Computed values

Task: estimate the r2SCAN+rVV10 result for C14H12Cl2N2O2Os (C2/c).
Answer: m*_DOS (electrons) 6.6 m₀, CB effective density of states at 300 K 4.3e+20 cm⁻³, energy separation between the two lowest conduction bands 0.03 eV, m*_DOS,h 22 m₀, NV (300 K) 2.6e+21 cm⁻³ and energy separation ΔE to the next valence band 0.00 eV

Q: What does r2SCAN+U give for Cr1 O6 Ru1 Sr2 (C2/m)?
A: The m*_DOS (electrons) is 2.0 m₀, the CB effective density of states at 300 K is 7.1e+19 cm⁻³, the energy difference from the first conduction band to the next with the same spin is 0.03 eV, the spin splitting between the conduction band edges is 1.03 eV, the hole eff. mass is 3.0 m₀ and the m*_DOS,h is 7.1 m₀.

Task: estimate the r2SCAN+rVV10 result for H1 I1 S1 Th1 (R3m).
Answer: m*_DOS (electrons) 5.7 m₀, CB effective density of states at 300 K 3.4e+20 cm⁻³, energy separation between the two lowest conduction bands 0.35 eV, hole eff. mass 1.1 m₀, m*_DOS,h 3.4 m₀ and NV (300 K) 1.6e+20 cm⁻³

Q: What does r2SCAN+rVV10 give for C9H10N4O2S (P-1)?
A: The m*_DOS (electrons) is 11 m₀, the CB effective density of states at 300 K is 8.8e+20 cm⁻³, the energy separation between the two lowest conduction bands is 0.10 eV, the hole eff. mass is 3.5 m₀, the m*_DOS,h is 4.8 m₀ and the NV (300 K) is 2.6e+20 cm⁻³.

Q: What does r2SCAN+U give for RaNiCm2O5 (Immm)?
A: The m*_DOS (electrons) is 1.0 m₀, the CB effective density of states at 300 K is 2.5e+19 cm⁻³, the energy difference from the first conduction band to the next with the same spin is 0.44 eV, the hole eff. mass is 3.2 m₀, the m*_DOS,h is 3.3 m₀ and the NV (300 K) is 1.5e+20 cm⁻³.

Q: What does DFT (r2SCAN) give for Ag2 Cl6 Li1 Pd1 (P1)?
A: The m*_DOS (electrons) is 3.6 m₀, the CB effective density of states at 300 K is 1.7e+20 cm⁻³, the energy difference from the first conduction band to the next with the same spin is 0.11 eV, the hole eff. mass is 7.1 m₀, the m*_DOS,h is 6.9 m₀ and the NV (300 K) is 4.5e+20 cm⁻³.

Q: What does r2SCAN+rVV10 give for C6H10N2O4 (Ibam)?
A: The m*_DOS (electrons) is 9.7 m₀, the CB effective density of states at 300 K is 7.5e+20 cm⁻³, the energy separation between the two lowest conduction bands is 0.16 eV, the hole eff. mass is 4.9 m₀, the m*_DOS,h is 4.2 m₀ and the NV (300 K) is 2.2e+20 cm⁻³.

Q: What does DFT (r2SCAN) give for Cs3Tl2PuO6 (C2/m)?
A: The m*_DOS (electrons) is 5.7 m₀, the CB effective density of states at 300 K is 3.4e+20 cm⁻³, the energy difference from the first conduction band to the next with the same spin is 0.07 eV, the spin splitting between the conduction band edges is 0.13 eV, the hole eff. mass is 2.5 m₀ and the m*_DOS,h is 4.2 m₀.